DFT results

beta-Si3N4, N_i center, charge +2, spin 1/2, about Cs symmetry, nucleus: N with 1 N at 1.17 Å and 1 Si at 1.74 Å, part of the defect and with the most spin | PBEsol on HSE06 geometries | isotropic ¹⁴N hyperfine coupling a 19.2 MHz | axial ¹⁴N hyperfine coupling b (A∥ = a + 2b) 28.4 MHz | quadrupole coupling eQVzz/h of ¹⁴N 4.04 MHz | net spin on the atom (in its Voronoi cell) 0.506 electrons
wurtzite GaN, Al_Ga-v_Ga, charge 0, spin 3/2, about Cs symmetry, nucleus: N with 3 Ga at 1.92 to 1.93 Å, with the most spin, mean of 2 alike | DD-PBE0 on HSE06 geometries | isotropic ¹⁴N hyperfine coupling a 11.4 MHz | axial ¹⁴N hyperfine coupling b (A∥ = a + 2b) 10.7 MHz | quadrupole coupling eQVzz/h of ¹⁴N 3.09 MHz | net spin on the atom (in its Voronoi cell) 0.690 electrons